DFT results

Within TM, PdAuAl4 [P4/mmm, #123] is found to have a computed bandgap energy of 0.00 eV.